## amorphous Ga-Zn-O with Ga:Zn = 1:1, O atom (bonded to 2 Ga and 1 Zn; 2.78 Å from the defect) at an O vacancy holding one H (charge -1; as H on metal; the missing O was bonded to 1 Ga and 3 Zn; nearest metals Ga at 1.8 Å, Zn at 2.6 Å, Zn at 2.6 Å, Zn at 2.7 Å and Ga at 2.8 Å)
r²SCAN results
remark: not checked against measurements; a learned potential made the glass; metals trap two of the electrons; includes a lasting rearrangement of the glass; without the cell's charged background, about 0.2 eV higher per unit of positive charge; with the core hole its sign may differ
O 1s XPS binding energy shift (initial-state approximation) referenced to the mean of all O sites in the defect-free film: 0.17 eV
O 1s binding energy shift in the initial-state approximation, relative to the same atom without the defect: 0.18 eV

## amorphous In-Ga oxide (In:Ga = 2:1), O atom (bonded to 2 In and 1 Ga; 3.83 Å from the defect) at an O vacancy holding one H (charge -1; as H on metal; the missing O was bonded to 1 In and 2 Ga; nearest metals Ga at 1.8 Å, Ga at 2.0 Å, In at 2.4 Å, Ga at 2.8 Å and In at 3.1 Å)
r²SCAN results
remark: not checked against measurements; a learned potential made the glass; it may ionize in a larger cell; metals trap two of the electrons, and in HSE06 such forms are almost never as stable as charge +1; without the cell's charged background, about 0.2 eV higher per unit of positive charge; with the core hole its sign may differ
O 1s XPS binding energy shift (initial-state approximation) referenced to the mean of all O sites in the defect-free film: 0.26 eV
O 1s binding energy shift in the initial-state approximation, relative to the same atom without the defect: -0.06 eV

## amorphous In-Ga oxide (In:Ga = 1:5), O atom (neighbours Ga at 1.95 Å (which has 4 O), Ga at 1.98 Å (5 O), Ga at 2.01 Å (5 O), Ga at 2.27 Å (5 O); 3.87 Å from the defect) at an O vacancy (charge +2; the missing O was bonded to 1 In and 2 Ga; nearest metals Ga at 2.4 Å, Ga at 2.6 Å, In at 2.6 Å, In at 3.0 Å and Ga at 3.1 Å)
r²SCAN results
remark: not checked against measurements; a learned potential made the glass; includes a lasting rearrangement of the glass; without the cell's charged background, about 0.2 eV higher per unit of positive charge; with the core hole its sign may differ
O 1s XPS binding energy shift (initial-state approximation) referenced to the mean of all O sites in the defect-free film: 0.11 eV
O 1s binding energy shift in the initial-state approximation, relative to the same atom without the defect: 0.82 eV

## amorphous Ga-Zn-O with Ga:Zn = 5:1, O atom (bonded to 3 Ga; 2.80 Å from the defect) at an O vacancy holding two H (charge +2; as one H on metal and a hydroxyl; the missing O was bonded to 3 Ga; nearest metals Ga at 1.8 Å, Ga at 1.8 Å, Ga at 2.5 Å, Ga at 3.3 Å and Ga at 3.4 Å)
r²SCAN results
remark: not checked against measurements; a learned potential made the glass; without the cell's charged background, about 0.2 eV higher per unit of positive charge; with the core hole its sign may differ
O 1s XPS binding energy shift (initial-state approximation) referenced to the mean of all O sites in the defect-free film: 0.80 eV
O 1s binding energy shift in the initial-state approximation, relative to the same atom without the defect: 0.28 eV

## amorphous InGaZnO_x (In/Ga/Zn molar ratio 1/4/1), O atom (neighbours Ga at 1.85 Å (which has 3 O), Ga at 1.89 Å (4 O), Ga at 1.90 Å (5 O); 2.15 Å from the defect) at an O vacancy holding one H (charge +1; as H on metal; the missing O was bonded to 3 Ga; nearest metals Ga at 1.7 Å, Ga at 1.9 Å, Ga at 2.4 Å, Ga at 3.6 Å and Ga at 3.8 Å)
r²SCAN results
remark: not checked against measurements; a learned potential made the glass; without the cell's charged background, about 0.2 eV higher per unit of positive charge; with the core hole its sign may differ
O 1s XPS binding energy shift (initial-state approximation) referenced to the mean of all O sites in the defect-free film: 0.48 eV
O 1s binding energy shift in the initial-state approximation, relative to the same atom without the defect: 0.72 eV

## a-InGaZnO<sub>4</sub> model prepared by cooling at 3 K/ps, O atom (bonded to 1 In, 1 Ga and 2 Zn; 2.82 Å from the defect) (the higher in shift of 2 such) at an O vacancy with one H 3.7 Å away (charge -1; as H on metal; the missing O was bonded to 1 In, 1 Ga and 2 Zn; the metals nearest to the vacant site are Ga at 1.2 Å, Ga at 1.7 Å, Ga at 2.8 Å, Zn at 3.0 Å and In at 3.3 Å)
r²SCAN results
remark: not checked against measurements; a learned potential made the glass; it may ionize in a larger cell; metals trap two of the electrons, and in HSE06 such forms are almost never as stable as charge +1; without the cell's charged background, about 0.2 eV higher per unit of positive charge; with the core hole its sign may differ
O 1s XPS binding energy shift (initial-state approximation) referenced to the mean of all O sites in the defect-free film: 0.02 eV
O 1s binding energy shift in the initial-state approximation, relative to the same atom without the defect: -0.44 eV

## amorphous In-Zn oxide (In:Zn = 1:3), O atom (bonded to 2 In and 2 Zn; 3.00 Å from the defect) at an O vacancy holding one H (charge -1; as H on metal; the missing O was bonded to 1 In and 3 Zn; nearest metals Zn at 1.3 Å, In at 2.0 Å, Zn at 2.1 Å, Zn at 2.3 Å and Zn at 3.1 Å)
r²SCAN results
remark: not checked against measurements; a learned potential made the glass; it may ionize in a larger cell; metals trap two of the electrons, and in HSE06 such forms are almost never as stable as charge +1; without the cell's charged background, about 0.2 eV higher per unit of positive charge; with the core hole its sign may differ
O 1s XPS binding energy shift (initial-state approximation) referenced to the mean of all O sites in the defect-free film: -0.12 eV
O 1s binding energy shift in the initial-state approximation, relative to the same atom without the defect: -0.11 eV

## amorphous Ga-Zn-O with Ga:Zn = 1:5, O atom (bonded to 1 Ga and 3 Zn; 3.00 Å from the defect) at an O vacancy holding one H (charge -1; as H on metal; the missing O was bonded to 2 Ga and 1 Zn; nearest metals Ga at 1.4 Å, Ga at 1.6 Å, Zn at 1.7 Å, Zn at 3.2 Å and Zn at 3.3 Å)
r²SCAN results
remark: not checked against measurements; a learned potential made the glass; it may ionize in a larger cell; metals trap two of the electrons, and in HSE06 such forms are almost never as stable as charge +1; without the cell's charged background, about 0.2 eV higher per unit of positive charge; with the core hole its sign may differ
O 1s XPS binding energy shift (initial-state approximation) referenced to the mean of all O sites in the defect-free film: -0.03 eV
O 1s binding energy shift in the initial-state approximation, relative to the same atom without the defect: -0.28 eV

## amorphous In-Zn-O with In:Zn = 2:1, O atom (bonded to 3 In and 1 Zn; 3.46 Å from the defect) at interstitial H (charge +1; as a hydroxyl; nearest metals Zn at 2.3 Å, In at 2.6 Å, In at 2.7 Å, In at 2.7 Å and In at 2.8 Å)
r²SCAN results
remark: not checked against measurements; a learned potential made the glass; the structure isn't a minimum in HSE06; without the cell's charged background, about 0.2 eV higher per unit of positive charge; with the core hole its sign may differ
O 1s XPS binding energy shift (initial-state approximation) referenced to the mean of all O sites in the defect-free film: -0.10 eV
O 1s binding energy shift in the initial-state approximation, relative to the same atom without the defect: 0.17 eV

## amorphous In-Ga-Zn oxide (In:Ga:Zn = 1:1:2), O atom (bonded to 2 In, 1 Ga and 1 Zn; 2.46 Å from the defect) at an O vacancy (charge 0; the missing O was bonded to 1 In, 1 Ga and 2 Zn; nearest metals Zn at 1.8 Å, In at 1.9 Å, Zn at 1.9 Å, Ga at 2.5 Å and Zn at 3.4 Å)
r²SCAN results
remark: not checked against measurements; a learned potential made the glass; with the core hole its sign may differ
O 1s XPS binding energy shift (initial-state approximation) referenced to the mean of all O sites in the defect-free film: 0.34 eV
O 1s binding energy shift in the initial-state approximation, relative to the same atom without the defect: 0.20 eV

## amorphous InGaZnO_x (In/Ga/Zn molar ratio 1/2/1), O atom (bonded to 1 In, 2 Ga and 1 Zn; to 1 In and 2 Ga without the defect; 2.90 Å from the defect) at interstitial H (charge -1; as a hydroxyl; nearest metals Zn at 2.3 Å, Zn at 2.4 Å, Zn at 2.6 Å, Ga at 2.8 Å and Ga at 3.5 Å)
r²SCAN results
remark: not checked against measurements; a learned potential made the glass; metals trap two of the electrons, and in HSE06 such forms are almost never as stable as charge +1; includes a lasting rearrangement of the glass; without the cell's charged background, about 0.2 eV higher per unit of positive charge; with the core hole its sign may differ
O 1s XPS binding energy shift (initial-state approximation) referenced to the mean of all O sites in the defect-free film: 0.73 eV
O 1s binding energy shift in the initial-state approximation, relative to the same atom without the defect: 0.61 eV

## amorphous In-Zn-O with In:Zn = 5:1, O atom (bonded to 4 In; 2.97 Å from the defect) at an O vacancy holding one H (charge -1; as H on metal; the missing O was bonded to 3 In; nearest metals In at 1.7 Å, In at 1.9 Å, In at 2.3 Å, Zn at 3.0 Å and In at 3.8 Å)
r²SCAN results
remark: not checked against measurements; a learned potential made the glass; it may ionize in a larger cell; metals trap two of the electrons, and in HSE06 such forms are almost never as stable as charge +1; without the cell's charged background, about 0.2 eV higher per unit of positive charge; with the core hole its sign may differ
O 1s XPS binding energy shift (initial-state approximation) referenced to the mean of all O sites in the defect-free film: -0.04 eV
O 1s binding energy shift in the initial-state approximation, relative to the same atom without the defect: -0.06 eV

## amorphous In-Ga-Zn oxide (In:Ga:Zn = 3:2:1), O atom (bonded to 3 In; 3.09 Å from the defect) at an O vacancy holding two H (charge +2; as one H on metal and a hydroxyl; the missing O was bonded to 3 In and 1 Ga; nearest metals In at 2.1 Å, In at 2.2 Å, Ga at 2.4 Å, In at 2.4 Å and Ga at 3.7 Å)
r²SCAN results
remark: not checked against measurements; a learned potential made the glass; without the cell's charged background, about 0.2 eV higher per unit of positive charge; with the core hole its sign may differ
O 1s XPS binding energy shift (initial-state approximation) referenced to the mean of all O sites in the defect-free film: -0.83 eV
O 1s binding energy shift in the initial-state approximation, relative to the same atom without the defect: 0.33 eV

## amorphous Ga-Zn oxide (Ga:Zn = 1:2), O atom (bonded to 2 Ga and 1 Zn; to 2 Ga and 2 Zn without the defect; 2.93 Å from the defect) at interstitial H (charge -1; as H on metal; nearest metals Zn at 1.6 Å, Zn at 1.7 Å, Ga at 2.7 Å, Zn at 3.0 Å and Ga at 3.5 Å)
r²SCAN results
remark: not checked against measurements; a learned potential made the glass; usually not the lowest form at this charge; includes a lasting rearrangement of the glass; without the cell's charged background, about 0.2 eV higher per unit of positive charge; with the core hole its sign may differ
O 1s XPS binding energy shift (initial-state approximation) referenced to the mean of all O sites in the defect-free film: -0.09 eV
O 1s binding energy shift in the initial-state approximation, relative to the same atom without the defect: 0.02 eV

## In<sub>2</sub>O<sub>3</sub> (amorphous), O atom (bonded to 4 In; 3.36 Å from the defect) at an O vacancy holding one H (charge +1; as H on metal; the missing O was bonded to 4 In; nearest metals In at 2.3 Å, In at 2.4 Å, In at 2.5 Å, In at 2.5 Å and In at 3.0 Å)
r²SCAN results
remark: not checked against measurements; a learned potential made the glass; without the cell's charged background, about 0.2 eV higher per unit of positive charge; with the core hole its sign may differ
O 1s XPS binding energy shift (initial-state approximation) referenced to the mean of all O sites in the defect-free film: 0.10 eV
O 1s binding energy shift in the initial-state approximation, relative to the same atom without the defect: 0.17 eV

## amorphous InGaZnO_x (In/Ga/Zn molar ratio 2/1/2), O atom (neighbours Zn at 1.98 Å (which has 4 O), Zn at 2.02 Å (5 O), In at 2.11 Å (6 O), In at 2.22 Å (6 O); 3.86 Å from the defect) at interstitial H (charge -1; as H on metal; nearest metals In at 1.8 Å, Zn at 1.9 Å, Ga at 2.7 Å, Zn at 2.8 Å and In at 3.6 Å)
r²SCAN results
remark: not checked against measurements; a learned potential made the glass; usually not the lowest form at this charge; includes a lasting rearrangement of the glass; without the cell's charged background, about 0.2 eV higher per unit of positive charge; with the core hole its sign may differ
O 1s XPS binding energy shift (initial-state approximation) referenced to the mean of all O sites in the defect-free film: -0.53 eV
O 1s binding energy shift in the initial-state approximation, relative to the same atom without the defect: -0.23 eV

## amorphous Ga-Zn-O with Ga:Zn = 2:1, O atom (bonded to 1 Ga and 2 Zn; 2.58 Å from the defect) at interstitial H (charge -1; as H on metal; nearest metals Ga at 1.6 Å, Ga at 2.7 Å, Zn at 3.0 Å, Zn at 3.0 Å and Ga at 3.1 Å)
r²SCAN results
remark: not checked against measurements; a learned potential made the glass; usually not the lowest form at this charge; without the cell's charged background, about 0.2 eV higher per unit of positive charge; with the core hole its sign may differ
O 1s XPS binding energy shift (initial-state approximation) referenced to the mean of all O sites in the defect-free film: -0.55 eV
O 1s binding energy shift in the initial-state approximation, relative to the same atom without the defect: -0.32 eV

## amorphous In-Ga-O with In:Ga = 3:1, O atom (bonded to 3 In and 1 Ga; 3.00 Å from the defect) at an O vacancy holding one H (charge +1; as H on metal; the missing O was bonded to 4 In; nearest metals In at 2.2 Å, In at 2.4 Å, In at 2.6 Å, In at 2.7 Å and Ga at 2.9 Å)
r²SCAN results
remark: not checked against measurements; a learned potential made the glass; without the cell's charged background, about 0.2 eV higher per unit of positive charge; with the core hole its sign may differ
O 1s XPS binding energy shift (initial-state approximation) referenced to the mean of all O sites in the defect-free film: 0.05 eV
O 1s binding energy shift in the initial-state approximation, relative to the same atom without the defect: 0.26 eV

## amorphous In-Ga oxide (In:Ga = 1:2), O atom (bonded to 1 In and 2 Ga; 3.12 Å from the defect) at an O vacancy (charge +2; the missing O was bonded to 1 In and 2 Ga; nearest metals Ga at 2.1 Å, Ga at 2.4 Å, Ga at 2.8 Å, In at 3.2 Å and Ga at 3.4 Å)
r²SCAN results
remark: not checked against measurements; a learned potential made the glass; includes a lasting rearrangement of the glass; without the cell's charged background, about 0.2 eV higher per unit of positive charge; with the core hole its sign may differ
O 1s XPS binding energy shift (initial-state approximation) referenced to the mean of all O sites in the defect-free film: -0.13 eV
O 1s binding energy shift in the initial-state approximation, relative to the same atom without the defect: -0.11 eV

## amorphous In-Zn-O with In:Zn = 1:2, O atom (bonded to 1 In and 3 Zn; 3.91 Å from the defect) at interstitial H (charge +1; as a hydroxyl; nearest metals Zn at 2.3 Å, Zn at 2.5 Å, Zn at 2.5 Å, In at 2.6 Å and Zn at 2.7 Å)
r²SCAN results
remark: not checked against measurements; a learned potential made the glass; without the cell's charged background, about 0.2 eV higher per unit of positive charge; with the core hole its sign may differ
O 1s XPS binding energy shift (initial-state approximation) referenced to the mean of all O sites in the defect-free film: 0.54 eV
O 1s binding energy shift in the initial-state approximation, relative to the same atom without the defect: 0.21 eV

## amorphous InGaZnO_x (In/Ga/Zn molar ratio 5/1/6), O atom (bonded to 1 In, 1 Ga and 2 Zn; 2.47 Å from the defect) at an O vacancy with one H 2.7 Å away (charge -1; as H on metal; the missing O was bonded to 2 In and 2 Zn; the metals nearest to the vacant site are In at 1.7 Å, Zn at 1.9 Å, In at 2.0 Å, Zn at 2.7 Å and Ga at 3.6 Å)
r²SCAN results
remark: not checked against measurements; a learned potential made the glass; it may ionize in a larger cell; metals trap two of the electrons, and in HSE06 such forms are almost never as stable as charge +1; without the cell's charged background, about 0.2 eV higher per unit of positive charge; with the core hole its sign may differ
O 1s XPS binding energy shift (initial-state approximation) referenced to the mean of all O sites in the defect-free film: 0.02 eV
O 1s binding energy shift in the initial-state approximation, relative to the same atom without the defect: -0.12 eV

## amorphous Ga2O3, O atom (bonded to 2 Ga; to 3 Ga without the defect; 1.68 Å from the defect) at an O vacancy (charge +2; the missing O was bonded to 3 Ga; nearest metals Ga at 1.6 Å, Ga at 2.0 Å, Ga at 2.1 Å, Ga at 3.6 Å and Ga at 3.6 Å)
r²SCAN results
remark: not checked against measurements; a learned potential made the glass; includes a lasting rearrangement of the glass; without the cell's charged background, about 0.2 eV higher per unit of positive charge; with the core hole its sign may differ
O 1s XPS binding energy shift (initial-state approximation) referenced to the mean of all O sites in the defect-free film: -0.40 eV
O 1s binding energy shift in the initial-state approximation, relative to the same atom without the defect: -0.41 eV

## amorphous In-Zn-O with In:Zn = 1:5, O atom (bonded to 2 In and 2 Zn; 2.84 Å from the defect) at interstitial H (charge -1; as H on metal; nearest metals Zn at 1.7 Å, Zn at 1.7 Å, Zn at 2.6 Å, In at 2.6 Å and In at 3.3 Å)
r²SCAN results
remark: not checked against measurements; a learned potential made the glass; usually not the lowest form at this charge; without the cell's charged background, about 0.2 eV higher per unit of positive charge; with the core hole its sign may differ
O 1s XPS binding energy shift (initial-state approximation) referenced to the mean of all O sites in the defect-free film: 0.27 eV
O 1s binding energy shift in the initial-state approximation, relative to the same atom without the defect: 0.14 eV

## amorphous In-Ga-Zn oxide (In:Ga:Zn = 2:1:3), O atom (bonded to 1 In and 2 Zn; 3.28 Å from the defect) at an O vacancy (charge 0; the missing O was bonded to 1 Ga and 3 Zn; nearest metals Ga at 1.6 Å, Zn at 1.7 Å, Zn at 1.9 Å, Zn at 2.4 Å and Zn at 3.4 Å)
r²SCAN results
remark: not checked against measurements; a learned potential made the glass; with the core hole its sign may differ
O 1s XPS binding energy shift (initial-state approximation) referenced to the mean of all O sites in the defect-free film: -0.08 eV
O 1s binding energy shift in the initial-state approximation, relative to the same atom without the defect: 0.12 eV